Calculated properties

PtCoGeSi [Pmc21] | MACE-MPA-0 (machine-learned potential) | formation energy from the elements -0.49 eV/atom